Calculated properties

With HSE06, we obtain for a defect pair of substitutional Al on the Si site and substitutional B on the Si site in quartz (silicon(IV) oxide) (P3221, trigonal) (remark: the host may rearrange around Al_Si–B_Si(+1)) a pairing energy (isolated defects minus complex) for Fermi level at the valence band maximum of 1.05 eV.
With HSE06, we obtain for C on As's site next to interstitial H in zinc-blende AlAs (F-43m) a pairing energy (isolated defects minus complex) for Fermi level at the valence band maximum of 1.22 eV, a pairing energy (isolated defects minus complex) for Fermi level in the middle of the gap of 1.20 eV, a pairing energy (isolated defects minus complex) for Fermi level at the conduction band minimum of -0.02 eV and a pairing energy (isolated defects minus complex) for neutral defects of 2.82 eV.
Calculations on a defect pair of substitutional Ba on the Hf site and Li at an interstitial site in baddeleyite-type hafnium dioxide with PBE0 yield a pairing energy (isolated defects minus complex) for Ba_Hf^-2 + Li_i^+1 ⇌ (Ba_Hf-Li_i)^-1 of 0.71 eV.
With r2SCAN, we obtain for Al on C's site next to Ge on C's site in C (Fd-3m) a pairing energy (isolated defects minus complex) for Al_C^+1 + Ge_C^0 ⇌ (Al_C-Ge_C)^+1 of 1.22 eV, a pairing energy (isolated defects minus complex) for Al_C^0 + Ge_C^0 ⇌ (Al_C-Ge_C)^0 of -0.93 eV and a pairing energy (isolated defects minus complex) for Al_C^-1 + Ge_C^0 ⇌ (Al_C-Ge_C)^-1 of -3.01 eV.